hexagonal RuLi₂Si₃ in P6₃/mmc, (213̄0)-oriented surface
functional: r2SCAN
work function: 3.99 eV

orthorhombic ZnPtSc in Cmcm, (001)-oriented surface
functional: r2SCAN
work function: 3.97 eV